Simulation summary

MgO (space group Fm-3m), vanadium (V, which isn't a vacancy) on Mg's site, charge +1, spin 1, about D4h symmetry, nucleus: Mg with 6 O at 2.08 to 2.13 Å, 3.0 Å from the atom with the most spin, mean of 8 alike by PBEsol on HSE06 geometries -> magnesium-25 quadrupole coupling constant eQV_zz/h 0.84 MHz, atomic spin population (Voronoi partitioning) 0.003 electrons